formula, symmetry, system, theory, remark, result
BaSrZrNbO6, F-43m, "neutral Sr-on-Ba antisite, 40-atom cell", LAK, doubtful, average DOS within approximately ±0.4 eV of the Fermi level 0.208 states/eV per atom
rhombohedral TiNbCo₃Al₃, "R3̄m, no. 166", -, GGA-PBEsol, -, average DOS within approximately ±0.4 eV of the Fermi level 0.745 states/eV per atom
orthorhombic Ta₂WMoAl₁₂, "Pmmm, no. 47", "neutral aluminum-site vacancy (VAl) (site 2 of 6), cell size N_atoms = 32", GGA-PBE, doubtful, average DOS within approximately ±0.4 eV of the Fermi level 0.292 states/eV per atom
hexagonal Be₂YN₂Br, "P6̄m2, no. 187", "neutral yttrium-site vacancy (VY), cell size N_atoms = 24", GGA-PBE, doubtful, average DOS within approximately ±0.4 eV of the Fermi level 0.363 states/eV per atom
monoclinic W₃MoS₄Te₄, "Pm, no. 6", -, GGA-PBE, doubtful, average DOS within approximately ±0.4 eV of the Fermi level 0.282 states/eV per atom
trigonal PbSi₁₁, "P3m1, no. 156", -, GGA-PBE, -, average DOS within approximately ±0.4 eV of the Fermi level 0.103 states/eV per atom
monoclinic Nb₂TiVO₈, "Cm, no. 8", -, rev-vdW-DF2, -, average DOS within approximately ±0.4 eV of the Fermi level 0.415 states/eV per atom; spin polarisation in the vicinity of the Fermi level 49.94 %; largest local magnetic moment (spin contribution) 1.686 μ_B
rhombohedral SrHfSb₂, "R3̄m, no. 166", "substitutional selenium impurity at the antimony site (SeSb), 1 out of 14", LDA, -, average DOS within approximately ±0.4 eV of the Fermi level 0.284 states/eV per atom
orthorhombic ZrHf₂TaNbN₅, "Imm2, no. 44", -, GGA-PBEsol, -, average DOS within approximately ±0.4 eV of the Fermi level 0.380 states/eV per atom
trigonal Cu₂CdSnO₄, "P312, no. 149", "neutral oxygen-site vacancy (VO) (3-fold site), cell size N_atoms = 24", r²SCAN, "doubtful: the average over energy may be far from the value at the Fermi level itself, and can even change the other way", average DOS within approximately ±0.4 eV of the Fermi level 0.123 states/eV per atom
monoclinic CuGaS₂, "Cm, no. 8", "substitutional chlorine impurity at the sulfur site (ClS) (next to 3 Cu and 1 Ga), biaxial ε_∥ = -1% on (101̄0), doping level 1/16", LDA, -, average DOS within approximately ±0.4 eV of the Fermi level 0.159 states/eV per atom
hexagonal NbWB₄, "P6̄m2, no. 187", -, GGA-PBEsol, -, average DOS within approximately ±0.4 eV of the Fermi level 0.247 states/eV per atom
tetragonal ZrZn₂Al, "P4/mmm, no. 123", -, GGA-PBEsol, -, average DOS within approximately ±0.4 eV of the Fermi level 0.344 states/eV per atom
trigonal Ti₈AlVC₃N₃, "P3m1, no. 156", -, GGA-PBE, -, average DOS within approximately ±0.4 eV of the Fermi level 0.525 states/eV per atom; energy relative to the composition-weighted average of Ti₈Al₂C₃N₃ and Ti₈V₂C₃N₃ in their P3m1 forms 0.516 meV atom⁻¹
hexagonal ReRuB₄, "P6̄m2, no. 187", "neutral boron-site vacancy (VB) (site 2 of 2), cell size N_atoms = 24", GGA-PBEsol, -, average DOS within approximately ±0.4 eV of the Fermi level 0.268 states/eV per atom
monoclinic Hf₃CN₂, "P2/m, no. 10", "substitutional oxygen impurity at the nitrogen site (ON) (site 2 of 3), 1 out of 8", r²SCAN, -, average DOS within approximately ±0.4 eV of the Fermi level 0.257 states/eV per atom